First-principles data

| formula | symmetry | theory | remark | result |
|---|---|---|---|---|
| orthorhombic Hf4LuYZr2 | Pmm2, no. 25 | DFT (PBEsol) | - | density of states within about 0.4 eV of the Fermi level 0.953 states/eV per atom; energy of mixing from LuHf2Zr and YHf2Zr in the P-6m2 structure 1.886 meV/atom |
| Ti3InN | Pm-3m | optB88-vdW | doubtful | density of states within about 0.4 eV of the Fermi level 1.041 states/eV per atom |